Calculations on V_Tl^{×} (site 1 of 2) in Tl6SI4 (P4/mnc) (44-atom supercell) with r2SCAN (remark: doubtful: the moment doesn't fit the electron count, so bands are partly filled on this k-mesh) yield a net spin magnetization integrated over the cell of 0.750 μB and a highest spin moment of any atom of 0.224 μB.
With MS1, we obtain for Br_Se (site 1 of 6) in a sheet of WMo4S4Se6 (1/12 substitution) (remark: doubtful) a net spin magnetization integrated over the cell of 1 μB and a highest spin moment of any atom of 0.296 μB.
Calculations on P_O in BaCu2O2 (I41/amd) (1/12 substitution) with r2SCAN yield a net spin magnetization integrated over the cell of 1 μB and a highest spin moment of any atom of 0.215 μB.
With PBEsol, we obtain for Li_Pd in Sr6PdNi (P-31c) (1/4 substitution) (remark: doubtful: the moment doesn't fit the electron count, so bands are partly filled on this k-mesh) a net spin magnetization integrated over the cell of 1.629 μB and a highest spin moment of any atom of 0.126 μB.
With EV93, we obtain for N_O (2-fold site) in cadmium sulfate (Cmcm) (1/24 substitution) a net spin magnetization integrated over the cell of 1.002 μB and a highest spin moment of any atom of 0.539 μB.
Calculations on N_O (next to 1 Fe and 1 Mn) in Sr3MnFeO7 (I4mm) (1/28 substitution) with r2SCAN (remark: doubtful) yield a net spin magnetization integrated over the cell of 26.83 μB.
Calculations on H_O in tetragonal lanthanum vanadate (I41/amd) (with 12.5% hydrogen) with rSCAN yield a net spin magnetization integrated over the cell of 1 μB and a highest spin moment of any atom of 0.680 μB.
Calculations on V_S^{×} (5-fold site) in La4MnOS6 (P63mc) (24-atom supercell) with optPBE-vdW (remark: not the ground state) yield a net spin magnetization integrated over the cell of 8.001 μB and a highest spin moment of any atom of 3.845 μB.
With LDA, we obtain for Nb2Si25C27 (R3m) (dopants far apart) (remark: doubtful: the moment doesn't fit the electron count, so bands are partly filled on this k-mesh) a net spin magnetization integrated over the cell of 0.518 μB and a highest spin moment of any atom of 0.122 μB.
Calculations on Mg_In in spinel cadmium indate (with 6.25% magnesium) with PBEsol yield a net spin magnetization integrated over the cell of 0.998 μB and a highest spin moment of any atom of 0.063 μB.
With r2SCAN, we obtain for Ni_Si in Si2CN4 (Aea2) (with 12.5% nickel) a net spin magnetization integrated over the cell of 4 μB and a highest spin moment of any atom of 1.856 μB.
With MS-B86bl, we obtain for Pb_In (site 3 of 3) in In6AlPSb6 (P1) (1/12 substitution) (remark: doubtful) a net spin magnetization integrated over the cell of 0.486 μB and a highest spin moment of any atom of 0.044 μB.
With r2SCAN, we obtain for V_I^{×} (6-fold site) in Ba4BiI5 (Immm) (30-atom supercell) a net spin magnetization integrated over the cell of 1 μB and a highest spin moment of any atom of 0.082 μB.
With r2SCAN, we obtain for a neutral Cu interstitial in MgZnCo4S8 (F-43m) (28-atom cell) (remark: doubtful) a net spin magnetization integrated over the cell of 0.444 μB and a highest spin moment of any atom of 0.270 μB.
Calculations on Rh_Sn in K2NiF4-type barium orthostannate (1/5 substitution) with r2SCAN yield a net spin magnetization integrated over the cell of 1 μB and a highest spin moment of any atom of 0.541 μB.
Calculations on O_i^{×} in MnSb4Se7 (C2/m) (36-atom supercell) with r2SCAN+rVV10 (remark: not the ground state; doubtful: the moment doesn't fit the electron count, so bands are partly filled on this k-mesh) yield a net spin magnetization integrated over the cell of 13.5 μB and a highest spin moment of any atom of 4.387 μB.